Compound & Space group & System & Functional & Remark & Result & measured \\
\hline
rhombohedral In$_{2}$AlGaO$_{6}$ & R3, #146 & sheared by +2.25% between the [1$\bar{1}$00] and [0001] axes & DFT (PBEsol) & doubtful & directionally averaged hole effective mass (harmonic mean) 1.653 m₀ & - \\
orthorhombic B$_{2}$NP & Pmm2, #25 & - & PBE+D3(BJ) & - & directionally averaged hole effective mass (harmonic mean) 0.537 m₀ & - \\
SiGe3O8 & C2 & +3% uniaxial strain along [100] & optB88-vdW & - & directionally averaged hole effective mass (harmonic mean) 2.829 m₀ & - \\
Ba2PbGeF12 & C2/m & - & PW91 & - & directionally averaged hole effective mass (harmonic mean) 3.545 m₀ & - \\
trigonal WMoSe$_{4}$ & P$\bar{3}$m1, #164 & under 6 GPa & DFT-LDA & - & directionally averaged hole effective mass (harmonic mean) 0.792 m₀ & - \\
trigonal AlBNP & P3m1, #156 & - & DFT (PBE) & - & directionally averaged hole effective mass (harmonic mean) 0.396 m₀ & - \\
monoclinic SnSi$_{2}$O$_{6}$ & C2, #5 & under 9 GPa & DFT (r2SCAN) & - & directionally averaged hole effective mass (harmonic mean) 2.563 m₀ & - \\
4H-SiC & P6$_{3}$mc, #186 & (0001)-plane biaxial strain: +3% & DFT (PBE) & - & directionally averaged hole effective mass (harmonic mean) 0.524 m₀; strain energy E$_{s}$ 31.78 meV atom⁻¹; direction-averaged in-plane stress σ$_{ip}$ (positive for tension) 15.30 GPa & unstrained SiC (4H, P63mc): hole mass = 1 m_e (300 K) \\
Mg4Zn3O7 & R-3m & - & DFT (r2SCAN) & - & directionally averaged hole effective mass (harmonic mean) 1.314 m₀ & - \\
monoclinic Sn$_{4}$S$_{2}$TeSe & Pm, #6 & - & rVV10 & - & directionally averaged hole effective mass (harmonic mean) 0.702 m₀ & - \\
Ga2AlAs3 & Cm & - & AM05 & - & directionally averaged hole effective mass (harmonic mean) 0.086 m₀ & - \\
monoclinic YTaO$_{4}$ & P2$_{1}$, #4 & - & DFT (PBEsol) & - & directionally averaged hole effective mass (harmonic mean) 1.880 m₀ & - \\